DFT results

GGA-PBEsol gives Co3GaAl2In (space group C2/m) a total magnetic moment per atom of 0.12 μB per atom.

GGA-PBEsol predicts that Al2Co5Ni (space group I4/mmm) (on the lattice of Fe2Co5Ni) has a total magnetic moment per atom of 0.79 μB per atom.

r²SCAN gives Fe7Ni5 (space group Pmm2) a total magnetic moment per atom of 1.90 μB per atom.

HLE17 predicts that CrPt2Sn (space group Fm-3m) (remark: not the ground state) has a total magnetic moment per atom of 1.08 μB per atom.

LDA gives FeIr3Ni2 (space group Cmmm) (in the FeCo3Ni2 lattice) a total magnetic moment per atom of 0.33 μB per atom.

SCAN predicts that FeB-type MnB (space group Pnma) (biaxial ε_∥ = +1.5%, (010) plane) has a total magnetic moment per atom of 1.06 μB per atom. Experiment gives unstrained MnB (Pnma) a saturation moment per atom of 0.96 μB.

r²SCAN predicts that MnFe3Te4 (space group P-42m) has a total magnetic moment per atom of 0.12 μB per atom.

HSE06 predicts that V5S8 (space group C2/m) (biaxial ε_∥ = +0.5%, (100) plane) has a total magnetic moment per atom of 0.69 μB per atom.

HSE06 gives Fe12Co3Ni (space group Pm-3m) a total magnetic moment per atom of 2.51 μB per atom.

HSE06 gives LaCmBr3Cl3 (space group P-6) (under uniaxial strain of +1.5% in the [11-20] direction) a total magnetic moment per atom of 0.88 μB per atom.

LDA gives VOBr2 (space group Immm) (spins ferromagnetic) a total magnetic moment per atom of 0.25 μB per atom.

HSE06 gives AlMnSb2O8 (space group Cmmm) a total magnetic moment per atom of 0.33 μB per atom.

GGA-PBEsol gives TiMnIrRu (space group P4/nmm) a total magnetic moment per atom of 1.00 μB per atom.

r²SCAN predicts that Sr2MnNbO6 (space group Fm-3m) has a total magnetic moment per atom of 0.40 μB per atom.

r²SCAN+rVV10 gives La2FeAlSe6 (space group Fm-3m) a total magnetic moment per atom of 0.42 μB per atom.

OFR2 predicts that orthorhombic CuGeO3 (space group Pmma) (+3% shear strain between [001] and [100]) has a total magnetic moment per atom of 0.20 μB per atom.

MS-PBEl gives MnAl (space group P4/mmm) (-1.5% uniaxial strain along [001]) a total magnetic moment per atom of 1.25 μB per atom.

MVS gives Zr2VS4Se2 (space group Cm) a total magnetic moment per atom of 0.11 μB per atom.

HISS gives TaVTi2Se8 (space group P-1) (on the lattice of TaVSn2Se8) a total magnetic moment per atom of 0.17 μB per atom.

r²SCAN gives Ni3RhPt2 (space group P3m1) a total magnetic moment per atom of 0.63 μB per atom.

HSE06 gives Cs2PuO2F4 (space group C2/m) a total magnetic moment per atom of 0.22 μB per atom.

BEEF-vdW predicts that Ti2Cu3Al (space group Cmmm) has a total magnetic moment per atom of 0.25 μB per atom.

HSE06 predicts that YRu2Hg3 (space group P6/mmm) (in the YRu2Zn3 lattice) has a total magnetic moment per atom of 0.30 μB per atom.

r²SCAN+rVV10 predicts that ZrMnNi6 (space group P4/mmm) has a total magnetic moment per atom of 0.68 μB per atom.